First-principles data

HfTi4Te10 (P-3m1) | rev-vdW-DF2 | mean density of states in a window of roughly ±0.4 eV centred on E_F: 0.501 states/eV per atom
CuCo4Se8 (F-43m) | HSE06 | mean density of states in a window of roughly ±0.4 eV centred on E_F: 0.308 states/eV per atom
Cd8RhU2 (P4/mmm) | r2SCAN | mean density of states in a window of roughly ±0.4 eV centred on E_F: 0.930 states/eV per atom
β-Pt3Nb, (010)-plane biaxial strain: -2.4% | r2SCAN | mean density of states in a window of roughly ±0.4 eV centred on E_F: 0.465 states/eV per atom | E_strain: 28.37 meV atom⁻¹ | average in-plane stress (tensile positive): -11.99 GPa
C4H9As7 (P21/m) | r2SCAN+D3(BJ) | mean density of states in a window of roughly ±0.4 eV centred on E_F: 0.098 states/eV per atom
Mo4VNb (P21/m), under biaxial strain of +2.4% in the (001) plane, other dimensions fixed | HSE06 | mean density of states in a window of roughly ±0.4 eV centred on E_F: 0.470 states/eV per atom | E_strain: 30.32 meV atom⁻¹ | average in-plane stress (tensile positive): 12.46 GPa
In2Cu2Au7 (Immm), (001)-plane biaxial strain: +1.5% | PBEsol | mean density of states in a window of roughly ±0.4 eV centred on E_F: 0.318 states/eV per atom | E_strain: 3.260 meV atom⁻¹ | average in-plane stress (tensile positive): 2.006 GPa
WTiS2Se2 (P-3m1), (0001)-plane biaxial strain: -0.5% | HISS | mean density of states in a window of roughly ±0.4 eV centred on E_F: 0.153 states/eV per atom
ordered Ba1.5Sr0.5NiAsO6 (P-4m2) | AM05 | mean density of states in a window of roughly ±0.4 eV centred on E_F: 0.741 states/eV per atom
In2Ag6Ni3 (C2/m) | MS1 | mean density of states in a window of roughly ±0.4 eV centred on E_F: 0.544 states/eV per atom
ordered Zr0.2Ti0.8Se2 (P-3m1) | HSE06+D3(BJ) | mean density of states in a window of roughly ±0.4 eV centred on E_F: 0.162 states/eV per atom
Cu5Cr (C2/m) | optB88-vdW | mean density of states in a window of roughly ±0.4 eV centred on E_F: 0.457 states/eV per atom | largest on-site spin moment: 3.199 μB
In4AuPd7 (P-6m2), using the Ni7AuIn4 cell parameters | AM05 | mean density of states in a window of roughly ±0.4 eV centred on E_F: 0.321 states/eV per atom
TaPd3TeSe7 (Pm), under uniaxial strain of +2.4% in the [001] direction, other dimensions fixed | r2SCAN+D3(BJ) | mean density of states in a window of roughly ±0.4 eV centred on E_F: 0.361 states/eV per atom
Co3V (P63/mmc) | r2SCAN | mean density of states in a window of roughly ±0.4 eV centred on E_F: 0.816 states/eV per atom
SiGe (Cm), on the lattice of SiSn | LDA | mean density of states in a window of roughly ±0.4 eV centred on E_F: 0.092 states/eV per atom